Calculated properties

Q: What does DFT-r2SCAN give for B migration by the interstitial mechanism in CoSi2 [Fm-3m] (at rest B takes a site of Co and pushes that atom out, at the highest saddle for diffusion in three dimensions, B next to 2 Co and 3 Si, host Si displaced off the lattice sites)?
A: The vibrational energy ħω of B in the fixed host (lower of two modes across the path) is 56 meV and the vibrational energy ħω of B in the fixed host (higher of two modes across the path) is 113 meV.